First-principles data

r2SCAN meta-GGA gives Co3CuNi4 intermetallic (P2/m) a net spin moment of 1.04 μB/atom.
HSE06 hybrid DFT gives Sc3Co2Zn (P4/mmm) a net spin moment of 0.12 μB/atom.
HSE06 hybrid DFT predicts that Fe2Co intermetallic (P-3m1) ((0001)-plane biaxial strain: -1.2%) has a net spin moment of 2.53 μB/atom.
HSE06 hybrid DFT predicts that V3SnO8 (P2) (+1.5% biaxial strain in the (100) plane) has a net spin moment of 0.25 μB/atom.
r2SCAN meta-GGA predicts that CoNi4Cu3 (Cmmm) (on the lattice of CoNi4Ag3) has a net spin moment of 0.56 μB/atom.
MVS gives Mn4PtPdNi2 (Cmmm) (at 10 GPa) a net spin moment of 2.08 μB/atom.
DFT (PBEsol) gives Mn3Ni5 intermetallic (Cmmm) (uniaxial [010] strain of +1%) a net spin moment of 1.64 μB/atom.
HLE16 predicts that Rb2FeSe2 (Ibam) has a net spin moment of 0.80 μB/atom.
DFT (PBEsol) predicts that EuNiGa6 intermetallic (P4/mmm) has a net spin moment of 0.85 μB/atom.
HISS predicts that KNaMnCl6 (P312) has a net spin moment of 0.33 μB/atom.
r2SCAN meta-GGA predicts that iron cobalt aluminum silicide (Fe2Co2Al3Si) (P4/mmm) has a net spin moment of 0.21 μB/atom.
MS0 gives UMn2Sn2 intermetallic (I4/mmm) (remark: not the ground state) a net spin moment of 1.83 μB/atom.
optB86b-vdW gives sodium manganese iodide (Na2MnI6) (Fm-3m) a net spin moment of 0.35 μB/atom.
DFT (PBEsol) gives MnCo4Pt intermetallic (P2/m) (uniaxial [100] strain of +1.5%) a net spin moment of 1.65 μB/atom.
r2SCAN meta-GGA gives Co3Pt (I4/mmm) (-4.5% uniaxial strain along [001], other dimensions held) a net spin moment of 1.47 μB/atom.
r²SCAN+rVV10 predicts that SSe3TaV (P3m1) has a net spin moment of 0.20 μB/atom.
r²SCAN-L predicts that TaMoCo10 intermetallic (R-3) has a net spin moment of 0.95 μB/atom.
DFT (PBEsol) predicts that FeCoF6 (R-3) has a net spin moment of 0.12 μB/atom.
HSE06 hybrid DFT predicts that EuCu2Ga2 intermetallic (P4/nmm) has a net spin moment of 1.44 μB/atom.
rVV10 gives Mn5Ga2Al intermetallic (I4/mmm) (remark: not the ground state) a net spin moment of 1.19 μB/atom.
DFT (PBEsol) gives TiFe3Cd2 (P4/mmm) (on the lattice of TiFe3Al2) a net spin moment of 0.65 μB/atom.
r2SCAN meta-GGA predicts that chromium molybdenum nitride (Cr4MoN3) (P63/mmc) has a net spin moment of 0.00 μB/atom.
LDA (VWN) gives iron platinum selenide (FePtSe) (P-3m1) a net spin moment of 0.80 μB/atom.
optPBE-vdW gives C10H2CuF12O4 (P-1) a net spin moment of 0.03 μB/atom.